r²SCAN run on (55-1)/(117)[1-10] asymmetric tilt CSL boundary (Σ = 3) in B1-phase ZrN (remark: not checked against measurements) finished: bulk W_sep on the GB planes = 4.58 J/m²
ωB97M-V/SMD//B3LYP-D4 run on aqueous cleavage of the In-O bond of In(OH)2(H2O)-OZn(OH)(H2O)2 (a cluster model of an oxide of In, Ga, Zn or Sn, such as IGZO or ITO) by F⁻, 3 further explicit waters, etchant at 1 mol/L, a path on which the metal first binds the new group (remark: this method missed its lab check; includes the metal's uptake of water; the metal may hold too few waters; forms with a further bridge, which can be much lower, were left out) finished: ΔE_elec of the reactant complex vs. separated reactants = -86.7 kJ mol⁻¹, ΔE_elec of TS1 (In-F formation) vs. separated reactants = -63.8 kJ mol⁻¹, Eel(intermediate) − Eel(separated reactants) with the bond intact and a new non-H2O ligand on the metal = -95.1 kJ mol⁻¹, electronic energy of TS2 (In-O bond cleavage) relative to the separated reactants = -51.5 kJ mol⁻¹, electronic energy ΔE of the product complex referenced to the free reactants = -73.6 kJ mol⁻¹
r2SCAN-D4//ωB97X-D3(BJ) run on the gas-phase ion-pair formation e⁻ + CCl3O → COCl2⁺ + Cl⁻ + e⁻, parent molecule: trichloromethoxy radical (remark: not checked against measurements) finished: thermodynamic threshold energy at 0 K = 7.07 eV
CCSD(T)//ωB97X-D3(BJ) run on the gas-phase dissociative electron attachment e⁻ + WOBr2 → WOBr⁻ + Br (remark: not checked against measurements; some of this molecule's thresholds have a large triples correction; a ground state's spin is unsure) finished: thermodynamic threshold energy at 0 K = 2.05 eV
HISS run on amorphous Ga-Zn-O (Ga:Zn = 1:5) containing one interstitial O2 molecule, at a site beside a void where it rests at charge 0 as a triplet O2 molecule, with O bonded to Zn at 2.29 Å, and O bonded to Zn at 2.44 Å, Fermi level at the conduction band minimum, against O2 gas (remark: a learned potential made the glass; not checked against measurements, and a related check on crystals missed; without dispersion; one site in one model; includes a lasting rearrangement of the glass) finished: E_f (q = -2) = -1.06 eV
harmonic transition-state theory on rev-vdW-DF2 run on the reaction cyclo[BBB]* → BBB* on Ru(10-15) (remark: this method missed its lab check on barriers) finished: log10 of the forward rate constant in s⁻¹ at 200 °C = 10.8, log10 of the forward rate constant in s⁻¹ at 300 °C = 11.2, log10 of the forward rate constant in s⁻¹ at 400 °C = 11.6, log10 of the reverse rate coefficient in s⁻¹ at 300 °C = 5.5
GGA-PBEsol run on one layer of pseudomorphic Nb on W(110) (remark: the added element's arrangement is assumed) finished: electron work function = 4.60 eV
ωB97M-V//PBE0-D3(BJ) run on gas-phase reaction CoCp(CO)(NMe3) → CoCp(CO) + NMe3 (remark: this method missed its lab check; a ground state's spin is unsure) finished: BDE_298 = 62.4 kJ mol⁻¹, reaction free energy at 298 K and 1 bar = 17 kJ mol⁻¹, reaction free energy at 500 K and 1 bar = -15 kJ mol⁻¹, reaction free energy at 700 K and 1 bar = -47 kJ mol⁻¹
PBEsol (partly with r2SCAN force constants) + T-matrix and Boltzmann transport run on c-In2O3, zinc atom occupying an indium lattice site, C2-symmetric In site, charge -1, no free-carrier scattering, 1e20 defects/cm³ (remark: the same calculation in r2SCAN missed its lab check on dopants that give free carriers; the defect's scattering is probably a little low) finished: lattice thermal conductivity κL at 300 K including only the force-constant perturbation of the defect = 11.9 W m⁻¹ K⁻¹
LAK on r2SCAN geometries run on amorphous In-Ga-Zn oxide (In:Ga:Zn = 1:1:2), H atom (neighbours Zn at 1.65 Å (which has 3 O), Zn at 2.11 Å (4 O); nearest O at 2.37 and 2.55 Å) with the most spin in its sphere at interstitial H (charge 0; as H on metal; nearest metals Zn at 1.6 Å, Zn at 2.1 Å, Zn at 2.8 Å, Zn at 3.2 Å and In at 3.3 Å) (remark: a learned potential made the glass; the structure isn't a minimum in HSE06; this form is never the stable one in HSE06) finished: ¹H a_iso = 702 MHz, smallest-magnitude principal value of the ¹H hyperfine tensor = 700 MHz, ¹H hyperfine coupling tensor principal component (intermediate in magnitude) = 703 MHz, principal value of A(¹H) with the largest magnitude = 704 MHz
r2SCAN+rVV10//rev-vdW-DF2 run on the reaction Al(CH3)F2* → AlF2* + CH3* on Mo(321) (remark: this method puts whole depositions too far uphill) finished: surface reaction energy ΔE, each adsorbate in its own cell = -0.54 eV
r²SCAN run on amorphous In-Ga-Zn-O (In:Ga:Zn = 1:3:6), Zn atom (neighbours O at 1.93, 1.99, 2.00 and 2.24 Å; H at 1.70 Å; nearest metal Zn at 2.78 Å; 1.7 Å from the defect) at interstitial H (charge 0; as H on metal; nearest metals Zn at 1.7 Å, Zn at 1.7 Å, Zn at 2.6 Å, Zn at 3.3 Å and Ga at 3.4 Å) (remark: a learned potential made the glass; the structure isn't a minimum in HSE06; the isotropic part lacks core polarization; this form is never the stable one in HSE06) finished: A_iso(⁶⁷Zn) = -54.5 MHz, smallest-magnitude ⁶⁷Zn A-tensor principal component = -43.4 MHz, intermediate-magnitude principal value of the ⁶⁷Zn hyperfine tensor = -49.5 MHz, principal ⁶⁷Zn HFCC (largest in magnitude) = -70.7 MHz
rev-vdW-DF2 run on CpH adsorbed on Si/Ti-terminated Ti5Si3(0001) (remark: the program warned about an electronic state) finished: shortest C-Ti distance (adsorbate C, surface Ti) = 2.12 angstrom, shortest C-Si distance (adsorbate C, surface Si) = 2.27 angstrom, shortest H-Ti distance (adsorbate H, surface Ti) = 2.02 angstrom, longest intra-adsorbate C-C bond length = 1.53 angstrom
ωB97M(2)//PBE0-D3(BJ) run on gas-phase reaction Pt(CO)3(PH3) → Pt(CO)2(PH3) + CO (remark: not checked against measurements) finished: BDE_298 = 68.2 kJ mol⁻¹
HSE06 on r2SCAN+rVV10 geometries run on Sr-doped polar orthorhombic HfO2 (Pca2₁) with Sr on 3.12% of cation sites and charge-compensating vacancies on 1.56% of O sites, (111) film at +2% biaxial strain, one quasi-random Hf31SrO63 cell, uniform polarization reversal through the tetragonal structure (remark: not checked against measurements; the tetragonal structure is no minimum here, so the path may pass by others) finished: ferroelectric switching barrier = 51.2 meV per formula unit
r2SCAN+rVV10 run on Si(100)-(2×1)-H phase with all dimers doubly occupied as H–Si–Si–H, band of the antisymmetric C-H stretch of CH3 bonded to C (2 modes per cell) at the reacting site after the step Si-H* + Hf(NEtMe)4 → Si-NEtMe* + HfH(NEtMe)3, 1.2 nm² cell (remark: not checked against measurements; this method's intensities are noisy on Si and Ge, and weak ones by twofold or more; the product may have lower forms) finished: out-of-plane IR intensity per cell = 13 km/mol